Calculated properties

Calculations on K2BrI (P4/mmm) with LDA yield a conduction-band effective mass of 0.32 mₑ.
With HSE06, we obtain for AlBiO3 (C2/m) (+2% biaxial strain in the (001) plane, other dimensions held) a computed band-gap energy of 3.72 eV.
With WC, we obtain for anti-NiAs-type NbN (at 1.5 GPa) a computed band-gap energy of 0.00 eV. In experiments on NbN (phase not stated) at ambient pressure, the band gap is 0 eV (a metal, no gap).
With PBEsol, we obtain for ordered Sc0.25Al0.75N (R3m) a single-crystal elastic constant C33 of 393.3 GPa, a single-crystal elastic constant C44 of 23.45 GPa and a ν_VRH of 0.352.